First-principles data

Calculations on orthorhombic Sc4N3 (Cmmm, No. 65) with r2SCAN yield a density of 3.99 g/cm³, an energy above competing phases of 33 meV/atom, a cohesive energy of 6.21 eV/atom and a states at Fermi level of 0.40 per eV per atom. Calculations on cubic RuGa4 (Im-3m, No. 229) with r2SCAN+rVV10 yield a density of 6.91 g/cm³, an energy above competing phases of 134 meV/atom, a cohesive energy of 3.93 eV/atom and a states at Fermi level of 0.51 per eV per atom. Calculations on monoclinic SiP (silicon phosphide) (C2/m, No. 12) with r2SCAN yield a density of 2.39 g/cm³, an energy above competing phases of 54 meV/atom and a cohesive energy of 4.16 eV/atom. As measured, SiP (Cmc21) has a density of 2.4 g/cm³ (powder). With r2SCAN+U, we obtain for tetragonal TiGeVO6 (P-421m, No. 113) a density of 5.01 g/cm³ and an energy above competing phases of 18 meV/atom. Calculations on cubic Li3MgPt4Te4 (P-43m, No. 215) with r2SCAN+rVV10 yield a density of 9.32 g/cm³, an energy above competing phases of 95 meV/atom, a cohesive energy of 4.11 eV/atom and a states at Fermi level of 0.36 per eV per atom. Calculations on corundum-type Mg4Ta2O9 (P-3c1, No. 165) with r2SCAN yield a density of 6.20 g/cm³, an energy above competing phases of -24 meV/atom and a cohesive energy of 6.32 eV/atom. Calculations on rhombohedral SiTe (silicon monotelluride) (R3m, No. 160) with r2SCAN yield a density of 5.11 g/cm³, a cohesive energy of 3.20 eV/atom and a states at Fermi level of 0.015 per eV per atom. Calculations on Ba2PrAsS2 (I4/mmm) with r2SCAN+rVV10 yield a density of 4.98 g/cm³ and an energy above competing phases of 71 meV/atom. With r2SCAN, we obtain for monoclinic CaY5P2S4 (C2/m, No. 12) a density of 4.24 g/cm³, an energy above competing phases of 23 meV/atom, a cohesive energy of 5.64 eV/atom and a states at Fermi level of 0.31 per eV per atom. Calculations on Heusler YPd2Sb with r2SCAN yield a density of 9.05 g/cm³, an energy above competing phases of 118 meV/atom, a cohesive energy of 4.61 eV/atom and a states at Fermi level of 0.29 per eV per atom. Calculations on monoclinic LiGa2AlTe3 (P2/c, No. 13) with r2SCAN+rVV10 yield a density of 4.59 g/cm³, an energy above competing phases of 33 meV/atom and a cohesive energy of 3.26 eV/atom. Calculations on trigonal Li2TiO2 (P3m1, No. 156) with r2SCAN yield a density of 2.80 g/cm³, an energy above competing phases of 91 meV/atom, a cohesive energy of 4.96 eV/atom and a states at Fermi level of 0.36 per eV per atom. With r2SCAN+D4, we obtain for TaW6 (R-3m) a density of 18.98 g/cm³, an energy above competing phases of 2 meV/atom and a states at Fermi level of 0.35 per eV per atom. Calculations on orthorhombic InSnGeAs (Pmn21, No. 31) with r2SCAN+rVV10 yield a density of 5.58 g/cm³, an energy above competing phases of 38 meV/atom and a cohesive energy of 3.45 eV/atom. Calculations on monoclinic Si18BC16N (Pm, No. 6) with r2SCAN yield a density of 3.21 g/cm³, an energy above competing phases of 46 meV/atom and a cohesive energy of 6.32 eV/atom. Calculations on Zr7MnCo12ZnInSn6 (Imm2) with r2SCAN yield a density of 8.32 g/cm³, an energy above competing phases of 71 meV/atom, a cohesive energy of 4.72 eV/atom and a states at Fermi level of 0.28 per eV per atom. Calculations on NiAs2O6 (P-31m) with r2SCAN+U yield a density of 5.76 g/cm³ and an energy above competing phases of -52 meV/atom. With r2SCAN+U, we obtain for orthorhombic NiPtO4 (Cmmm, No. 65) a density of 8.42 g/cm³, an energy above competing phases of 41 meV/atom and a states at Fermi level of 0.11 per eV per atom. Calculations on monoclinic BeAs2 (C2/c, No. 15) with r2SCAN yield a density of 4.65 g/cm³ and a cohesive energy of 3.42 eV/atom. With r2SCAN, we obtain for TiNb6MoC8 (Fm-3m) a density of 7.52 g/cm³, an energy above competing phases of 38 meV/atom, a cohesive energy of 7.47 eV/atom and a states at Fermi level of 0.31 per eV per atom. With r2SCAN, we obtain for tetragonal Ba6Pb10Zr5O16Se4S6 (I4/mmm, No. 139) a density of 7.06 g/cm³, an energy above competing phases of 26 meV/atom and a cohesive energy of 5.33 eV/atom. With r2SCAN+rVV10, we obtain for monoclinic Li2GeSe3 (Cc, No. 9) a density of 3.84 g/cm³, an energy above competing phases of -3 meV/atom and a cohesive energy of 3.46 eV/atom. With r2SCAN, we obtain for rhombohedral Mo5N4 (R-3m, No. 166) a density of 9.28 g/cm³, a cohesive energy of 5.72 eV/atom and a states at Fermi level of 0.439 per eV per atom. Calculations on orthorhombic CdSnP14 (Pnma, No. 62) with r2SCAN yield a density of 3.06 g/cm³ and a cohesive energy of 3.31 eV/atom. With r2SCAN, we obtain for tetragonal MnAlSi (I4mm, No. 107) a density of 5.13 g/cm³ and a cohesive energy of 4.12 eV/atom. Calculations on tetragonal Cu2WSe4 (copper tungsten selenide) (I-42m, No. 121) with r2SCAN yield a density of 5.99 g/cm³, an energy above competing phases of -24 meV/atom and a cohesive energy of 4.10 eV/atom. Calculations on tetragonal CeHf3Zr4O16 (I-4m2, No. 119) with r2SCAN yield a density of 7.80 g/cm³, an energy above competing phases of 47 meV/atom and a cohesive energy of 7.52 eV/atom. Calculations on monoclinic GeNb2Te4 (P21/c, No. 14) with r2SCAN+rVV10 yield a density of 6.90 g/cm³, an energy above competing phases of -27 meV/atom and a cohesive energy of 4.50 eV/atom. With r2SCAN+rVV10, we obtain for rhombohedral LiGaGeSi4As2 (R3m, No. 160) a density of 3.59 g/cm³, an energy above competing phases of 59 meV/atom and a cohesive energy of 3.98 eV/atom. With r2SCAN, we obtain for Ti6C2N (P42/mnm) a density of 4.68 g/cm³, an energy above competing phases of 4 meV/atom, a cohesive energy of 6.33 eV/atom and a states at Fermi level of 0.57 per eV per atom. Calculations on monoclinic NaFePtO4 (P2/m, No. 10) with r2SCAN+U yield a density of 6.40 g/cm³ and an energy above competing phases of 0 meV/atom. With r2SCAN, we obtain for cubic Bi3Rh3O11 (Pn-3, No. 201) a density of 9.13 g/cm³, an energy above competing phases of -13 meV/atom, a cohesive energy of 4.31 eV/atom and a states at Fermi level of 0.18 per eV per atom.